{"formula": "VWP2", "sg": "Pmc21", "xc": "DFT-PBEsol", "volume per atom [Å3/atom]": 14}
{"formula": "ordered K0.5Na0.5CuSe", "sg": "P-3m1", "xc": "DFT-PBEsol", "C44 [GPa]": 16.18, "Poisson's ratio (Voigt–Reuss–Hill average)": 0.258, "polycrystalline longitudinal sound velocity [km s⁻¹]": 4.095, "polycrystalline transverse sound velocity [km s⁻¹]": 2.337, "Debye temperature from elastic constants [K]": 277.5}
{"formula": "LiAlS2", "sg": "R-3m", "xc": "DFT-r2SCAN", "remark": "without LO-TO splitting", "highest Γ-point phonon frequency [1/cm]": 607}
{"formula": "In3NAs2", "sg": "P3m1", "case": "+2% biaxial strain in the (10-10) plane", "xc": "DFT-r2SCAN", "frequency of the lowest Γ-point optical mode (negative values denote imaginary frequencies) [1/cm]": 38.88}
{"formula": "Ba2Pt2SnSbGe4", "sg": "Amm2", "xc": "DFT-r2SCAN", "enthalpy of formation [eV atom⁻¹]": -0.7}
{"formula": "V4NbB4", "sg": "I4/m", "xc": "DFT-PBEsol", "frequency of the lowest Γ-point optical mode (negative values denote imaginary frequencies) [1/cm]": 145.1}
{"formula": "ScInZn2Rh2O8", "sg": "C2/m", "xc": "AM05", "calculated E_gap [eV]": 0.6}
{"formula": "RbLiHgSe2", "sg": "I-4m2", "xc": "DFT-PBEsol", "bulk modulus B [GPa]": 25}
{"formula": "Cd4SbAsI2", "sg": "I-4", "xc": "DFT-HSE06", "calculated E_gap [eV]": 1.4}
{"formula": "TiGaAl", "sg": "P4/nmm", "case": "on the lattice of HfGaAl", "xc": "LAK", "density of states within about 0.2 eV of the Fermi energy [states/eV per atom]": 0.531}
{"formula": "NiPt2Fe", "sg": "P4/mmm", "xc": "DFT (LDA)", "density of states within about 0.4 eV of the Fermi energy [states/eV per atom]": 1.086, "spin polarisation near the Fermi level [%]": -46.38, "largest on-site spin moment [Bohr magnetons]": 3.027}
{"formula": "LaSc2Ga2N5", "sg": "R-3m", "case": "on the lattice of YSc2Ga2N5", "xc": "DFT-PBEsol", "calculated E_gap [eV]": 0.2}
{"formula": "Y2TiRh3", "sg": "P4/mmm", "xc": "DFT-r2SCAN", "density of states within about 0.2 eV of the Fermi energy [states/eV per atom]": 0.600, "direction-averaged ωp [eV]": 3.880, "ħω_p,ab [eV]": 3.675, "Drude plasma energy ħω_p along the c axis [eV]": 4.261, "bulk resistivity × MFP, directional mean [10⁻¹⁶ Ω m²]": 13.84, "(ρλ)_ab [10⁻¹⁶ Ω m²]": 15.09}
{"formula": "Na2MgSbH", "sg": "P4/mmm", "xc": "DFT (LDA)", "enthalpy of formation [eV atom⁻¹]": -0.4}
{"formula": "LaZnAs", "sg": "P6_3/mmc", "xc": "PET-MAD-S 1.6 (machine-learned potential)", "bulk modulus B [GPa]": 69}
{"formula": "MgY2GeO6", "sg": "R-3", "xc": "G0W0+BSE", "index of refraction at 589 nm (excitons included)": 2.014}
{"formula": "Zr8Pt2AgAu", "sg": "I4/mmm", "xc": "DFT-HSE06", "density of states within about 0.4 eV of the Fermi energy [states/eV per atom]": 0.465, "highest Γ-point phonon frequency of the simulation cell [1/cm]": 240.4}
{"formula": "AcCuSO6", "sg": "P312", "xc": "SevenNet-l3i5+D3(BJ) (machine-learned potential)", "bulk modulus B [GPa]": 139}
{"formula": "Sc2In2AlN5", "sg": "R3m", "case": "at 2 GPa", "xc": "DFT-r2SCAN", "volume per atom [Å3/atom]": 11}
{"formula": "Sr3Hf2PbO9", "sg": "P-3m1", "xc": "DFT-HSE06", "enthalpy of formation [eV atom⁻¹]": -2.9}
{"formula": "Ag2CdSiS4", "sg": "Pmn2_1", "case": "-1.2% biaxial strain in the (010) plane", "xc": "DFT-PBEsol", "volume per atom [Å3/atom]": 21}
{"formula": "Ca2PtPd", "sg": "Fm-3m", "xc": "DFT-PBEsol", "enthalpy of formation [eV atom⁻¹]": -0.7}
{"formula": "MoIr2", "sg": "Cmcm", "xc": "SCAN", "density of states within about 0.2 eV of the Fermi energy [states/eV per atom]": 0.575}
{"formula": "AgCuAl", "sg": "I4mm", "xc": "DFT-PBEsol", "frequency of the lowest Γ-point optical mode (negative values denote imaginary frequencies) [1/cm]": 147.8}